We ran DFT-PBEsol on a film with its surfaces parallel to the (001) planes of Cu2S (about 8 Å thick, with Li for the outermost Cu) and found that its average nearest-neighbor distance ⟨d_NN⟩ is 2.313 angstrom, its height difference Δz between the highest and lowest atoms is 6.358 angstrom and its separation between a replacement atom and the closest atom in the rest of the thin film is 2.380 angstrom.
We ran r2SCAN+D3(BJ) on a 2D sheet of Hf2SSe3 (P-3m1) (1 layer) and found that its average nearest-neighbor distance ⟨d_NN⟩ is 2.611 angstrom, its height difference Δz between the highest and lowest atoms is 3.151 angstrom and its lattice parameter along the a axis is 7.437 angstrom.
When a 2D sheet of SbAsP2 (P1) (1 layer) is calculated with PBE+D3(BJ), the average nearest-neighbor distance ⟨d_NN⟩ is 2.424 angstrom, the height difference Δz between the highest and lowest atoms is 2.788 angstrom, the lattice parameter along the a axis is 3.732 angstrom and the b-axis length is 4.169 angstrom.
When a (110) film of WSi2 (about 11 Å thick, with Ta for the outermost W) is calculated with DFT-PBEsol, the average nearest-neighbor distance ⟨d_NN⟩ is 2.579 angstrom, the height difference Δz between the highest and lowest atoms is 9.110 angstrom and the separation between a replacement atom and the closest atom in the rest of the thin film is 2.601 angstrom.